Computed values

With r2SCAN, we obtain for BOBr (P6_3/m) a V/N of 22.0 Å^3/atom. Calculations on Lu(OH)Cl2 (C2/m) with r2SCAN+D4 yield a density ρ of 4.06 g/cm3 and a signed distance to the hull of all other phases (positive above) of 49 meV per atom. With r2SCAN, we obtain for V20B6C3 (Amm2) a magnetic moment of 0.00 μB/atom. With RPBE against the same structure, we obtain for PdBi2 (Pa-3) (compare: structure) a DFT-RPBE total energy minus that of the lower structure reported for this attempt of 71 meV per atom.